Calculated properties

MoTe2 (R-3m), temperature: 600, carriers: electrons, doping: 19 | r²SCAN | electron mobility μ_e at 600 K along the second-highest-mobility axis (AMSET): 109 cm² V⁻¹ s⁻¹ | POP share of the total electron scattering rate at 600 K (pure crystal): 76 % | intrinsic electron–polar-phonon scattering rate at 600 K: 15.5 per ps | AMSET carrier mobility at an n-type doping level of 10¹⁹ cm⁻³ and T = 600 K: 58 cm² V⁻¹ s⁻¹ | electron conductivity σ_n at 600 K (10¹⁹ electrons/cm³, AMSET): 93 S/cm | maximum n-type power factor along the best axis at 600 K (AMSET): 80.6 μW/(cm K²)